Within HSE06, SrAg2Ga (R-3m) (+1.6% uniaxial strain along [1-100]) is found to have a lowest optical phonon at the zone centre (negative if imaginary) of 43.09 cm⁻¹.
Within HSE06, Hf2OSe (R3m) is found to have a computed band gap of 0.00 eV.
Na$_{2}$CaMgAs$_{2}$ (P-4m2) was studied in PBEsol (remark: without LO-TO splitting), where its highest zone-center phonon equals 272 cm⁻¹.
Within WC, Li$_{2}$ZrP$_{2}$ (P-3m1) is found to have a volume of 16.8 Å³ per atom.